| formula | space group | functional | remark | mixing energy relative to Cs2Rb2AuBr3 and Cs2Rb2AuI3 in the Cmmm structure [meV atom⁻¹] |
|---|---|---|---|---|
| orthorhombic Cs2Rb2AuIBr2 | Cmmm | optB88-vdW | doubtful: it includes the strain energy of another functional's geometry | 10.09 |